| Compound | Space group | Case | Functional | Remark | Result |
|---|---|---|---|---|---|
| 1L-SnTe in the SnS-type phase | - | initially polar structure relaxed at +2% zigzag strain and fixed armchair cell length | HSE06 on r²SCAN+rVV10 geometries | not checked against measurements | 2D electric polarization in the plane of the sheet 222 pC/m; effective charge per metal atom averaged over the polar displacement 5.9 e |
| sinoite (Si$_2$N$_2$O) | - | $\mathrm{Cr_{Si}}$ defect, charge -1, spin 3/2, about C1 symmetry, nucleus: O with 1 Si at 1.59 Å and 1 Cr at 1.84 Å, 1.84 Å from the atom with the most spin | DD-PBE0 on HSE06 geometries | - | isotropic part of the ¹⁷O hyperfine tensor -0.86 MHz; anisotropic part b of the ¹⁷O hyperfine interaction (A∥ = a$_{iso}$ + 2b) -2.75 MHz; ¹⁷O C$_Q$ -3.00 MHz; net unpaired spin inside the atomic Voronoi polyhedron 0.060 electrons |
| CdTe | F-43m | Cd-site Al in the core of the 30° Cd-core Shockley partial, Burgers vector 1/6⟨112⟩, line along ⟨110⟩, glide plane (111), core structure: glide set, unreconstructed, one defect per 18.5 Å of line | r2SCAN | this method missed its lab check in Si; only the best place tried, as it's hardly bound or is repelled; includes the potential of a charged line, which depends on the cell | dislocation binding energy of the defect with charge +1, positive if attractive -0.15 eV |
| distorted cubic TaN(100) without adsorbates | - | C atom (in C12H30N4W; bonded to N and 3 C; one of 2 alike) of reacted W(NtBu)2(NMe2)2 (split into C10H24N3W (on N and Ta) and C2H6N (on Ta)), coverage = 0.65/nm2 | PBEsol ΔSCF on r²SCAN+rVV10 geometries | its lab check passed, but had no case like this; the thin slab distorts; the surface is metastable, as it has a lower form; the slab is probably too thin, so it may be 0.4 eV off; other products may be lower; the hole is probably overscreened in this small cell | binding energy of the C 1s photoemission line (zero at the Fermi level, calibrated using one measured line) 286.67 eV |
| amorphous oxide with a metal composition of In:Ga:Zn = 1:1:2 | - | Ga atom (bonded to 4 O at 1.85 to 1.87 Å), no defects, quench #7 | LAK on r²SCAN geometries | such values missed their lab check; a learned potential made the glass | ⁷¹Ga quadrupole coupling C_Q (eQV_zz/h) -6.3 MHz |
| GaN(10-10) surface passivated with one fluorine atom on every top-layer gallium and one hydrogen atom on every top-layer nitrogen | - | etch step *GaF + *N + HF(g) + HF(g) → *GaF-F + *N-H + HF(g) (HF splitting its H-F bond over GaF and N, with a second HF as the proton's relay), periodic slab with a lateral area of 0.99 nm² | RPBE//r²SCAN+rVV10 | not checked against measurements | E(slab with both reactants co-adsorbed) − E(slab) − ΣE(isolated molecules) -0.29 eV; energy of the separated products relative to the separated reactants 0.82 eV; reaction energy before product desorption (relative to isolated reactants) 0.76 eV; energy required to desorb the volatile reaction product 0.06 eV |
| alpha-AlF$_3$ | - | $\mathrm{Mn_{i}}$ defect | DD-RSH-CAM | the guest may have taken a host atom's site | d$_{min}$(Mn–F), q = +5 1.73 Å; d$_{min}$(Mn–F), q = +4 1.73 Å; d$_{min}$(Mn–F), q = +3 1.76 Å |
| amorphous Ga-Zn oxide (Ga:Zn = 5:1) | - | Ga atom (neighbours O at 1.82, 1.84 and 1.85 Å; H at 1.62 Å; nearest metal Ga at 3.11 Å; 1.62 Å from the defect) at an O vacancy holding one H (charge -1; as H on metal; the missing O was bonded to 3 Ga; nearest metals Ga at 1.8 Å, Ga at 1.8 Å, Ga at 2.5 Å, Ga at 3.4 Å and Ga at 3.7 Å) | LAK ΔSCF on r²SCAN geometries | not checked against measurements; a learned potential made the glass; metals trap two of the electrons; without the cell's charged background, about 0.2 eV higher per unit of positive charge | Ga 2p core-level binding energy shift relative to the Ga average in the defect-free film -0.07 eV |
| 2-atom Mg nanocluster on a single-layer 1T-PtSe$_2$ nanosheet | - | lowest-energy 3D or upright configuration | r²SCAN+rVV10 | - | minimum intra-cluster Mg-Mg bond length 3.00 Å; closest contact with a surface Se atom 2.66 Å; overall charge state of the cluster from Bader charge analysis 1.24 e; Hirshfeld-partitioned net spin moment on the supported cluster 0.4 μ_B; cluster/support interaction energy with the isolated cluster kept at its adsorbed geometry (positive for attraction) 1.51 eV |
| AlN(10-10), with one OH on each top Al and one H on each top N | - | reaction O-H* + WF6 → O-WF5* + HF (first ligand exchange), 0.93 nm² cell | transition-state theory on r²SCAN+rVV10 | this method missed its lab check on barriers; other bonds change too; the products lie above the transition state | log10(k/s⁻¹) from the adsorbed state at 100 °C 8.2; log10(k/s⁻¹) from the adsorbed state at 200 °C 9.3; log10(k/s⁻¹) from the adsorbed state at 300 °C 10.0; log10(k/s⁻¹) from the adsorbed state at 400 °C 10.5 |
| ScAl | Pm-3m | free-standing 2.87 nm thick (100) film, 17 atomic layers, both faces Al-terminated | RPBE on rescaled r²SCAN geometries | not checked against measurements | energy per atom relative to the bulk crystal at 0 K (excess atoms referenced to Al metal) 0.089 eV atom⁻¹; excess energy per unit nominal surface area at 0 K with metallic aluminum as the reference for surplus atoms 1.04 J/m² |
| gaseous MoF5(NiPr2)⁺ | - | doublet, cation of: (diisopropylamido)pentafluoromolybdenum | ωB97X-D3(BJ) | the ion is at best metastable | maximum Hirshfeld spin population on a single F atom 0.02; Hirshfeld spin density on the diisopropylamido (NiPr2) ligand 0.92 |
| Nb4N3 | I4/mmm | Bi migration by the vacancy mechanism, on Nb's site, paired with a vacancy of Nb, rich limits set by the pure elements or spontaneous vacancies, ignoring other compounds | RPBE on r²SCAN geometries | the same calculation in r2SCAN missed its lab check; diffusion in real samples may be far faster | activation energy of diffusion with equilibrium vacancies, Nb-rich 4.31 eV; activation energy of diffusion with equilibrium vacancies, N-rich 2.94 eV |
| Al$_2$Au | Fm-3m | Pd diffusion by exchange with a vacancy, substitutional on the Al site, paired with V_Al | PBEsol on r²SCAN geometries | the same calculation in r2SCAN missed its lab check | diffusion activation energy at constant vacancy concentration 0.78 eV |
| amorphous oxide with a metal composition of In:Ga:Zn = 1:2:1 | - | Ga atom (bonded to 5 O; 3.95 Å from the defect) at an O vacancy holding one H (charge +1; as H on metal; the missing O was bonded to 1 In and 2 Ga; nearest metals Ga at 1.8 Å, Ga at 2.2 Å, In at 3.3 Å, In at 3.4 Å and Ga at 3.5 Å) | HSE06 on r²SCAN geometries | such values missed their lab check; a learned potential made the glass | ⁷¹Ga quadrupole coupling C_Q (eQV_zz/h) 18.1 MHz |
| the reaction SiH4* → SiH3* + H* on Mo(110) precovered with 1.7 acac per nm² | - | 1.75 nm² cell, acac: acetylacetonate | optB88-vdW//rev-vdW-DF2 | the same calculation in rev-vdW-DF2 missed its lab check on clean surfaces' barriers; the search may have missed a lower arrangement of the layer; no saddle, as the path falls straight to the products; the top lies below the separated reactants or products | apparent activation energy along the proposed path, relative to the reactant in the gas phase -2.13 eV |
| Sn(OH)$_3$-NHSn(OH)$_3$ + HF$_2$⁻ reaction in water (Sn–N cleavage, cluster model of an oxidized Sn nitride surface) | - | 1 M etchant, 3 more waters treated explicitly, bond from the metal to the incoming group forms first | PBE0-D3(BJ)/SMD//B3LYP-D4 | this method missed its lab check; includes the metal's uptake of water; the metal may hold too few waters; forms with a further bridge, which can be much lower, were left out | product-complex free energy at 25 °C, referenced to the free reactants -151.7 kJ mol⁻¹ |
| bcc W Σ3 (111)[1-10] symmetric tilt GB with Sn at the boundary | - | sitting substitutionally on W positions, solute excess counted as 1.44 solute atoms per nm² | PBEsol+SOC + Landauer transport | the same calculation in r2SCAN missed its lab check on pure metals' clean boundaries; the functionals differ widely on the added resistance; may not be converged | solute-induced increase in specific grain boundary resistance 0.090 fΩ m²; specific resistance (resistance × area) 1.53 fΩ m²; average electron reflection coefficient 54.7 %; ballistic Landauer conductance per unit area 0.3578 ×10¹⁵ S/m² |
| the reaction SiH3N(CH3)2* → SiH2N(CH3)2* + H* on Si-terminated tetragonal MoSi2(112) precovered with 8.1 Cl per nm² | - | 1.24 nm² cell | RPBE//rev-vdW-DF2 | the layer has a lower arrangement that the search missed; the saddle has no imaginary mode on a rigid slab; the surface itself rearranges; may include a further rebuilding of the surface; it binds differently on the clean surface | E$_{TS}$(covered) − E$_{TS}$(clean), both relative to the gas phase 2.11 eV |
| otherwise clean Si0.75Ge0.25(001)-2×1 | - | band of the Si-H stretch of SiH bonded to three Si (one mode per cell) at the reacting site before the step Cl* + H* → HCl(g) (at the two atoms of one dimer (Si-Cl and Si-H)), lateral cell size 2.4 nm² | PBEsol | - | average interatomic distance in the bonds that stretch 1.504 Å |
| the gas-phase dissociation Co(CO)(NO)(NMe3)⁺ → Co(NO)(NMe3)⁺ + CO | - | - | ωB97M-V//ωB97X-D3(BJ) | not checked against measurements; spin-contaminated; a ground state's spin is unsure | ΔE of dissociation at 0 K 0.76 eV |
| amorphous In-Ga oxide (In:Ga = 1:2) | - | O atom (bonded to 2 In and 2 Ga; 3.02 Å from the defect) at interstitial H (charge +1; as a hydroxyl; nearest metals Ga at 2.4 Å, In at 2.6 Å, In at 2.7 Å, In at 3.0 Å and Ga at 3.1 Å) | LAK on r²SCAN geometries | such values missed their lab check; a learned potential made the glass | NQCC C_Q for ¹⁷O 3.01 MHz |
| single Sb adatom on clean Si(100)-p(2×2) with buckled dimers | - | - | transition-state theory on PBEsol with r²SCAN+rVV10's prefactor | the same calculation in r2SCAN+rVV10 missed its lab check on barriers; the search for paths was incomplete; the adatom is metastable, as it's lower once it enters or rearranges the surface; probably depends on the cell's size | adatom hop rate per path along the second-easiest diffusion direction at 25 °C 0.00013 s⁻¹; adatom hop rate per path along the second-easiest diffusion direction at 100 °C 0.21 s⁻¹; adatom hop rate per path along the second-easiest diffusion direction at 250 °C 950 s⁻¹; adatom hop rate per path along the second-easiest diffusion direction at 400 °C 100000 s⁻¹ |
| RhSi | Pnma | free-standing 0.84 nm diameter [001] nanowire, 26 atoms per repeat, as Rh13Si13, 300 K, current along the wire | r2SCAN | not checked against measurements; partly reconstructed from the ideal cut | ballistic conductance 4.19 G₀; conductance per unit cross-section in the ballistic limit 0.583 ×10¹⁵ S/m²; bulk-normalized ballistic conductance per area 2.44; conductivity relative to bulk at the same constant relaxation time 1.88 |
| H-decorated V_O near the interface between SiO$_2$ and the polar GaN surfaces | - | a-SiO$_2$/GaN(0001) Ga-face, interface 1, 1.2 Å into the a-SiO$_2$ | r2SCAN | one site in one model; the passivant doesn't stay bonded at the defect; this method missed its lab check | O–H bond length in charge state +3 0.977 Å; harmonic O-H stretch wavenumber, charge state +3 3523 1/cm; fundamental O-H stretch frequency (anharmonic), charge state +3 3304 1/cm; harmonic O-D bond-stretching wavenumber, charge state q = +3 2565 1/cm; anharmonic O-D LVM wavenumber, q = +3 2448 1/cm |
| 4H-SiC | P63mc | vanadium (V, which isn't a vacancy) on Si's site next to interstitial H, 4H polytype, charge 0, spin 1, on the quasi-cubic site of Si, about Cs symmetry, nucleus: H with 1 C at 1.11 Å and 1 V at 1.74 Å, part of the defect, 1.74 Å from the atom with the most spin | r²SCAN on HSE06 geometries | - | ¹H Fermi contact coupling -1.36 MHz; axial component b of the ¹H hyperfine tensor (with A∥ = a + 2b) 14.4 MHz; net unpaired spin inside the atomic Voronoi polyhedron 0.087 electrons |
| amorphous oxide with a metal composition of In:Ga:Zn = 5:1:6 | - | O atom (bonded to 3 In and 1 Zn; 2.82 Å from the defect) at an O vacancy holding two H (charge 0; as two H on metals; the missing O was bonded to 4 Zn; nearest metals Zn at 1.9 Å, Zn at 1.9 Å, Zn at 1.9 Å, Zn at 2.2 Å and Ga at 3.5 Å) | HSE06 on r²SCAN geometries | such values missed their lab check; a learned potential made the glass | NQCC C_Q for ¹⁷O -1.96 MHz |
| alpha-quartz SiO$_2$ | - | $\mathrm{Hf_{Si}}$–$\mathrm{Hf_{Si}}$ center, charge +1, spin 1/2, about C1 symmetry, nucleus: Hf with 4 O at 1.90 to 2.08 Å, part of the defect, 2.08 Å from the atom with the most spin | HSE06 | the isotropic part lacks core polarization | isotropic component of the ¹⁷⁷Hf hyperfine tensor -25.5 MHz; ¹⁷⁷Hf dipolar HFC A$_{dip}$ (A∥ = A$_{iso}$ + 2A_dip) 4.20 MHz |
| the product complex of the gas-phase ligand exchange Rh(CH3)F5 + Al(CH3)3 → Rh(CH3)2F4 + Al(CH3)2F | - | quartet | PBE0-D3(BJ)//ωB97X-D3(BJ) | not checked against measurements; a species has a lower, rearranged form; a species is a high-lying quartet, not what would really form | enthalpy at 298 K with respect to the infinitely separated reactants -548.1 kJ mol⁻¹ |
| reaction Ru(CH2CHCH2)2(cod)* → Ru(cyclo[CCH2CH2CHCHCH2CH2CH])(CH2CHCH2)2* + H* on Ru(0001) precovered with 1.9 CH2CHCH2 per nm² | - | 1.59 nm² cell, cod: 1,5-cyclooctadiene | harmonic transition-state theory on RPBE//rev-vdW-DF2 | the barrier may be too high, as the path starts above the reactants' lowest state; may be too fast, as any rise to the separated fragments isn't counted; the reactant is unbound in this method, so this means little | log10 of the rate constant of the forward reaction in s⁻¹ at 200 °C -10.6; log10 of the rate constant of the forward reaction in s⁻¹ at 300 °C -6.5; log10 of the rate constant of the forward reaction in s⁻¹ at 400 °C -3.6 |
| holmium-doped Hf$_{0.5}$Zr$_{0.5}$O$_2$ in the polar Pca2_1 phase, Ho on 12.5% of cation sites with compensating V_O on 3.12% of O sites | - | zero external stress, one Hf$_{14}$Zr$_{14}$Ho$_4$O$_{62}$ SQS supercell, one domain, index 1 for the long axis and 3 for the polar axis, pointing along P relative to fluorite | PBEsol | not checked against measurements | d$_{31}$ 3.1 pm/V; d$_{32}$ -3.5 pm/V; d$_{15}$ 4.5 pm/V; d$_{24}$ 11.5 pm/V |
| Ta2C | P-3m1 | interstitial Ru | optB86b-vdW on r²SCAN geometries | not checked against measurements | solution energy of Ru relative to bulk Ru 5.66 eV |